CdSiAs2(11-20) slab in R3m, thickness t = 6.2 Å; DFT-PBE; surface energy: 0.26 J m⁻²
ScInGa2O6 in P-3m1; DFT-PBEsol; cell length a: 3.308 Å; length of lattice vector c: 11.86 Å; mass density: 5.838 g/cm^3; average distance from each atom to its closest neighbor: 1.979 Å; min. internuclear distance: 1.910 Å
CdO in Fm-3m; DFT-PBE; bulk modulus K: 127 GPa [measured: bulk modulus 140 GPa]
Co3NiSi8 in Cmmm, neutral cobalt monovacancy (VCo) (site 1 of 2), 24-atom cell, chemical potentials of the pure elements; DFT (LDA) (remark: doubtful: it includes the strain energy of another functional's geometry); formation energy E_f: 3.25 eV
IrPd2NiGe2 in P21/m, neutral palladium on the germanium site (PdGe) (next to 3 Ir, 1 Ni and 5 Pd), 24-atom host supercell; DFT-PBE; electronic DOS in a window of about ±0.4 eV centered on the Fermi energy: 0.563 states/eV per atom
thortveitite-type In2Ge2O7(110) slab, thickness t = 5.2 Å; PBE0@PBE; calculated band-gap energy: 4.11 eV [measured: bulk In2Ge2O7 (C2/m): band gap 4.43 eV]
Hf2ZrTiN4(010) slab in C2/m, thickness t = 7.9 Å; DFT-r2SCAN; surface energy: 2.86 J m⁻²
CoPtGeSi in P4mm; DFT-PBEsol; cell volume per atom: 13.4 Å^3/atom
GaAl2PSb2 in Cm; DFT-r2SCAN; cell volume per atom: 26.0 Å^3/atom
In2AlGaSe2Te2 in Pm; PBE+D3(BJ) (remark: doubtful: the gap is so narrow that the bands may be inverted); directionally averaged hole effective mass (harmonic mean): 0.104 m_0
VGeH in P-6m2; MACE-MPA-0 (machine-learned potential) (remark: doubtful: it relaxed to a cell whose proportions differ from the given one's by over 8%); cell volume per atom: 10.6 Å^3/atom
Li4GeO4 in Cmcm, vanadium-for-germanium substitution, 1 of 4 replaced; PBE+U; total magnetic moment per cell: 1 Bohr magnetons; maximum site-projected spin moment: 0.922 Bohr magnetons
GaAlAsSb in Pmm2, zinc-for-gallium substitution (ZnGa), 1 of 8 replaced; DFT-PBEsol; cell length a: 4.149 Å; unit cell dimension b: 4.153 Å; length of lattice vector c: 5.964 Å; doped-site bond distance d_avg, averaged over the 4 nearest neighbours: 2.524 Å; relative change in mean atomic volume: -0.442 %
α-quartz GeO2(0001) slab, thickness t = 11.3 Å; DFT (LDA); surface energy: 1.13 J m⁻²
AlSb in F-43m, (110) surface, 11.0 Å film; PW91; calculated band-gap energy: 0.58 eV [measured: bulk AlSb (sphalerite, F-43m): band gap 1.6 eV (298 K)]
Sc2Se3(010) slab in Pnma, thickness t = 7.6 Å; PW91; E_vac − E_VBM: 6.14 eV
InAlO3 in R3c; DFT-PBE; bulk modulus K: 171 GPa
Pb3C2Ge in C2221; DFT-PBEsol; electronic DOS in a window of about ±0.4 eV centered on the Fermi energy: 0.158 states/eV per atom
PdPTe(010) slab in Cm, thickness t = 5.4 Å; MACE-MPA-0 (machine-learned potential) (remark: doubtful); surface energy: 0.39 J m⁻²
VSe(11-20) slab in P63/mmc, thickness t = 3.6 Å; PW91 (remark: not the ground state; doubtful: it includes the strain energy of another functional's geometry); surface energy: 0.22 J m⁻²
Hf2Ti2NbN5 in R3m, neutral hafnium on the niobium site (HfNb), 40-atom host supercell; DFT-r2SCAN; mean outward relaxation of the nearest neighbours around the defect: -0.018 Å; max. displacement of host atoms: 0.126 Å
rutile-type SiO2, neutral silicon monovacancy (VSi), 24-atom supercell, O-rich conditions; SevenNet-0 (machine-learned potential); formation energy E_f: 6.83 eV
V3CrO4Br4, 2D form; PBE+rVV10L+U (remark: doubtful); magnetization M: 0.75 μB per atom
monoclinic AlNbO4 in C2/m; mBJ; calculated band-gap energy: 4.31 eV